First-principles data

| compound | case | theory | remark | result |
|---|---|---|---|---|
| the gas-phase ligand exchange VCl4 + SiH3N(CH3)2 → V(N(CH3)2)Cl3 + SiH3Cl | - | r²SCAN-D4//ωB97X-D3(BJ) | not checked against measurements | Δ_rH(298 K) -55.2 kJ/mol |
| gas-phase formation of SiCl(CH3)(NH2)2 and CH4 from SiCl(CH3)2(NH2) and NH3 by protonolysis | - | PBE0-D3(BJ)//ωB97X-D3(BJ) | - | Δ_rH(298 K) -60.6 kJ/mol |
| gas-phase formation of PtH2(CO)2 and HCl from PtHCl(CO)2 and H2 by protonolysis | - | CCSD(T)//ωB97X-D3(BJ) | the same calculation in ωB97M-V missed its lab check on transition metals' reaction enthalpies | Δ_rH(298 K) 32.6 kJ/mol |
| formation of MoH(CH2CHCHCH2)2(NH2) from Mo(CH2CHCHCH2)2 and NH3 by gas-phase oxidative addition | - | r²SCAN-D4//ωB97X-D3(BJ) | the same calculation in ωB97M-V missed its lab check on transition metals' reaction enthalpies | Δ_rH(298 K) -105.5 kJ/mol |
| gas-phase abstraction Ti(N(CH3)2)3Cp + CH3 → Ti(CH3NCH2)(N(CH3)2)2Cp + CH4 | - | PBE0-D3(BJ)//ωB97X-D3(BJ) | the same calculation in ωB97M-V missed its lab check on transition metals' reaction enthalpies | Δ_rH(298 K) -92.3 kJ/mol |
| the gas-phase oxidative addition Rh(CH2CHCH2)(CO)2 + CH3OH → RhH(CH2CHCH2)(CH3O)(CO)2 | - | r²SCAN-D4//ωB97X-D3(BJ) | the same calculation in ωB97M-V missed its lab check on transition metals' reaction enthalpies; the path may end in a higher isomer of the product | Δ_rH(298 K) 68.4 kJ/mol |
| the gas-phase ligand exchange Ni(Me-amd)2 + BH3 → NiH(Me-amd) + BH2N(C(CH3)(NCH3))(CH3) | Me-amd: N,N'-dimethylacetamidinate | r²SCAN-D4//ωB97X-D3(BJ) | not checked against measurements | Δ_rH(298 K) 6.6 kJ/mol |
| gas-phase formation of GaI3 and CH4 from Ga(CH3)I2 and HI by protonolysis | - | PW6B95-D3(BJ)//ωB97X-D3(BJ) | - | Δ_rH(298 K) -127.6 kJ/mol |
| gas-phase formation of W(OH)2Cl4 and HCl from W(OH)Cl5 and H2O by protonolysis | - | ωB97M-V//ωB97X-D3(BJ) | this method missed its lab check on transition metals' reaction enthalpies | Δ_rH(298 K) -30.7 kJ/mol; molar Gibbs energy change on reaction at 100 °C and a pressure of 1 bar -26.0 kJ/mol; molar Gibbs energy change on reaction at 200 °C and a pressure of 1 bar -25.0 kJ/mol; molar Gibbs energy change on reaction at 300 °C and a pressure of 1 bar -24.2 kJ/mol; molar Gibbs energy change on reaction at 400 °C and a pressure of 1 bar -23.4 kJ/mol |
| gas-phase reaction between TaI5 and SiHCl yielding the insertion product Ta(SiHClI)I4 | - | ωB97M-V//ωB97X-D3(BJ) | this method missed its lab check on transition metals' reaction enthalpies; the bond is only partly broken in the product | Δ_rH(298 K) -188.3 kJ/mol; molar Gibbs energy change on reaction at 100 °C and a pressure of 1 bar -123.4 kJ/mol; molar Gibbs energy change on reaction at 200 °C and a pressure of 1 bar -105.4 kJ/mol; molar Gibbs energy change on reaction at 300 °C and a pressure of 1 bar -87.5 kJ/mol; molar Gibbs energy change on reaction at 400 °C and a pressure of 1 bar -69.7 kJ/mol |
| gas-phase abstraction Ti(N(CH3)2)2Cl2 + CH3 → Ti(N(CH3)2)2Cl + CH3Cl | - | r²SCAN-D4//ωB97X-D3(BJ) | the same calculation in ωB97M-V missed its lab check on transition metals' reaction enthalpies | Δ_rH(298 K) 122.3 kJ/mol |
| the gas-phase ligand exchange IrH3F3 + BH3 → IrH4F2 + BH2F | - | PW6B95-D3(BJ)//ωB97X-D3(BJ) | not checked against measurements; a species has a lower, rearranged form; strong spin-orbit coupling is left out; a species is a high-lying quartet, not what would really form | Δ_rH(298 K) -159.0 kJ/mol |